First-principles data

At the strained cells' stresses (r²SCAN+rVV10) level, inverse perovskite Sr3SbN (temperature: 600, bands: hse06, carriers: holes, doping: 19) shows a longitudinal modulus used as AMSET input of 109 GPa.

At the strained cells' stresses (r²SCAN) level, cubic GaSb (temperature: 600, bands: hse06, carriers: electrons, doping: 19) shows a longitudinal modulus used as AMSET input of 100 GPa.

At the strained cells' stresses (r²SCAN) level, stishovite (SiO2) (temperature: 300, bands: hse06, carriers: electrons, doping: 19) shows a longitudinal modulus used as AMSET input of 612 GPa.

At the strained cells' stresses (r²SCAN+rVV10) level, Ag3Au3Ge10P12 (R3m) (temperature: 900, bands: hse06, carriers: electrons, doping: 19) shows a longitudinal modulus used as AMSET input of 139 GPa.